Simulation summary

Q: What does PET-OMat-S (machine-learned potential) give for AlZn3 (space group R-3m, #166) (-1.5% (0001) biaxial strain)?
A: The volume is 15.4 Å³/atom.